Computed values

When GaCu2AgTe4 (space group Fmm2) is calculated with PET-OMat-S (machine-learned potential), the volume is 28 Å³/atom. We ran DFT (PBEsol) on Ni4Fe3Hf2 (space group C2/m) and found that its energy of formation is -0.4 eV/atom. We ran MS0 on MgHf4N2Te (space group P-6m2) and found that its volume is 17 Å³/atom. We ran DFT (PBEsol) on CaLa2RhO6 (space group R-3) and found that its energy of formation is -2.6 eV/atom. We ran optB88-vdW on Sn3Cu2AuPd6 (space group Pmmm) (-0.75% biaxial strain in the (010) plane) and found that its density of states within about 0.4 eV of the Fermi level is 0.453 states/eV per atom. We ran PBEsol+DMFT on Fe6MoTi5 (space group Immm) (+1.2% uniaxial strain along [100]) and found that its largest lasting moment of a d shell in the paramagnet is 0.453 μB, its largest instantaneous moment of a d shell is 1.773 μB and its mass enhancement of the quasiparticles is 1.517. When Sn3Au3NiIn2 (space group P3m1) is calculated with r2SCAN meta-GGA, the density is 10.06 g/cm³, the mean distance to the nearest neighbour is 2.731 Å, the lattice constant a is 4.564 Å, the lattice constant c is 11.30 Å and the mean distance from the Ni site to its 10 nearest neighbours is 2.960 Å. We ran TASK on CdS (space group R-3m) and found that its mean electron mass is 0.22 m_e. Experiment gives CdS (P63mc) an electron mass of 0.21 m_e (average weighted mass). When SnPbSeTe (space group P4/nmm) (-0.75% biaxial strain in the (001) plane) is calculated with rev-vdW-DF2, the energy relative to the unstrained cell is 1.492 meV/atom and the mean in-plane stress, positive in tension is -1.028 GPa. We ran MACE-MPA-0 (machine-learned potential) on Ni7W (space group I4/mmm) (remark: without LO-TO splitting) and found that its top optical phonon is 246 cm-1. We ran r2SCAN meta-GGA on HgAg3Ti4Zr4 (space group I4mm) and found that its density is 7.712 g/cm³, its mean distance to the nearest neighbour is 2.868 Å, its lattice constant a is 4.971 Å, its lattice constant c is 18.83 Å and its mean distance from the Hg site to its 14 nearest neighbours is 3.149 Å. We ran DFT (PBEsol) on BiAgRbCs (space group Ama2) and found that its shear modulus (Hill average) is 5.66 GPa, its Young's modulus (Hill average) is 15.01 GPa, its energy relative to the P21/m structure is 5.55 meV/atom, its Poisson's ratio (Hill average) is 0.326 and its longitudinal speed of sound in a polycrystal is 1.997 km/s.